Computed values

Si(100)-(2×1), with one H on each dimer atom, Ni atom (in C8H18N2Ni; bonded to H and 2 N, and to 2 Si of the surface) of the adsorbed product of the step Si-H* + Ni(iPr-amd)2 → Si-Ni(iPr-amd)* + HiPr-amd (iPr-amd = N,N'-diisopropylacetamidinato), coverage 0.85 per nm²; HSE06 ΔSCF on r2SCAN+rVV10 geometries (remark: not checked against measurements; the product may have lower forms; less sure for a transition metal in a compound); nickel 2p3/2 core-electron binding energy shift (ΔCEBE) from Ni bonded to 4 C in gaseous Ni(CO)4 -3.52 eV